DFT results

## BaSnS3 (barium tin sulfide) [Imma]
PBE results
formation energy from the elements: -1.0 eV atom⁻¹

## Y3Si2Cl [P-3m1]
LDA results
remark: doubtful: it includes the strain energy of another functional's geometry
formation energy from the elements: -1.1 eV atom⁻¹

## SnZn4O5 (tin zinc oxide) [R3m]
BLYP results
remark: doubtful: it includes the strain energy of another functional's geometry
formation energy from the elements: -1.5 eV atom⁻¹

## BaSrCaMgSn2O8 [P3m1]
RPBE results
remark: doubtful: it includes the strain energy of another functional's geometry
formation energy from the elements: -2.0 eV atom⁻¹

## BaLaAlO4 (barium lanthanum aluminum oxide) [I4mm]
SevenNet-0 (machine-learned potential) results
formation energy from the elements: -3.1 eV atom⁻¹

## ordered Hf0.25Zr0.25Ti0.5N [Cccm]
r²SCAN results
formation energy from the elements: -2.0 eV atom⁻¹

## La3ScO6 (lanthanum scandium oxide) [R3]
r²SCAN results
remark: doubtful: it includes the strain energy of another functional's geometry
formation energy from the elements: -3.7 eV atom⁻¹

## MoPtS4 (molybdenum platinum sulfide) [P2/m]
PET-OMat-S (machine-learned potential) results
remark: doubtful: it includes the strain energy of another functional's geometry
formation energy from the elements: -0.3 eV atom⁻¹

## ordered Cd0.5Zn0.5SnO3 [R3]
RPBE results
remark: doubtful: it includes the strain energy of another functional's geometry
formation energy from the elements: -1.3 eV atom⁻¹

## Mg2CrIr5C2 [P4/mbm]
PBE results
formation energy from the elements: 0.1 eV atom⁻¹

## W3MoO12 [P4/mmm]
LDA results
remark: doubtful: it includes the strain energy of another functional's geometry
formation energy from the elements: -2.4 eV atom⁻¹

## ordered Si0.5Ge2.5N4 [Cc]
PBE results
remark: doubtful: it includes the strain energy of another functional's geometry
formation energy from the elements: -0.2 eV atom⁻¹